First-principles data

Within r2SCAN+rVV10, a free-standing (110) film of 3 cation layers cut from non-polar orthorhombic (Pbcn) Hf0.5Zr0.5O2 (indexed on a 5.0 × 5.7 × 5.2 Å cell, Hf and Zr in alternate planes, bare) (remark: not checked against measurements) is found to have a surface stress along the cell's 5.21 Å edge (positive if tensile) of -3.17 N/m, a surface stress perpendicular to the cell's 5.21 Å edge (positive if tensile) of -0.49 N/m and a magnitude of the shear surface stress along the cell's 5.21 Å edge of 0.35 N/m.